Within TM, Cu3Au-type PtCu3 (+1% biaxial strain in the (110) plane) is found to have a density of states within about 0.2 eV of the Fermi level of 0.471 states/eV per atom. Within WC, niobium iridium silicide (NbIrSi) (space group #189) (remark: doubtful: it includes the strain energy of another functional's geometry) is found to have a formation energy of -0.8 eV per atom. Within WC, tin palladium selenide (Sn6PdSe2) (space group #189) is found to have a calculated band gap of 0.0 eV. Within DFT-PBEsol, tantalum niobium carbide (Ta3Nb2C5) (space group #71) is found to have an elastic Debye temperature of 644.5 K. Within HSE12s, the Eu-Pt-Al compound EuPtAl2 (space group #166) is found to have a net magnetic moment of 1.9 μB per atom. Within hybrid DFT (HSE06), tungsten oxide (WO2) (space group #141) (remark: doubtful: it includes the strain energy of another functional's geometry) is found to have an energy relative to the rutile structure of 140.4 meV/atom. Hf2NbSe3Te3 (space group #156) (+2% biaxial strain in the (0001) plane) was studied in LAK, where its density of states within about 0.2 eV of the Fermi level equals 0.425 states/eV per atom. Cs2LiOsC6N6 (space group Fm-3m) was studied in HSE12, where its net magnetic moment equals 0.1 μB per atom. the Ag-Zn-Ga compound Ag6ZnGa (space group #123) was studied in PET-MAD-S 1.6 (machine-learned potential) (remark: without LO-TO splitting), where its highest zone-center phonon frequency equals 160 cm⁻¹. niobium gallium carbide (Nb2GaC) (space group #160) was studied in SOGGA11, where its formation energy equals -0.7 eV per atom. Sc2Cu4SiGeC2 (space group #38) was studied in DFT-PBEsol, where its formation energy equals -0.1 eV per atom. the Ta-Ru-Co-Al compound TaRuCoAl9 (space group #146) was studied in PBEsol+DMFT, where its largest lasting moment of a d shell in the paramagnet equals 0.783 μB, its largest instantaneous moment of a d shell equals 1.491 μB and its mass enhancement of the quasiparticles equals 1.819. Within DFT-PBEsol, PdSi4 (space group Ccce) is found to have a formation energy of -0.1 eV per atom. chalcopyrite ZnSnAs2 (space group I-42d) (+2.4% uniaxial strain along [110]) was studied in r2SCAN50, where its calculated smallest direct gap equals 2.556 eV. In the lab, unstrained ZnSnAs2 (chalcopyrite, I-42d) shows a band gap of 0.73 eV (at Γ). the Sr-In-Bi compound Sr2InBi5 (space group #139) (on the lattice of Ca2InBi5) was studied in DFT (r2SCAN), where its density of states within about 0.2 eV of the Fermi level equals 0.526 states/eV per atom. Within hybrid DFT (HSE06), titanium molybdenum rhenium selenide (TiMoReSe6) (space group #8) (-3.6% biaxial strain in the (010) plane) is found to have a density of states within about 0.2 eV of the Fermi level of 0.116 states/eV per atom.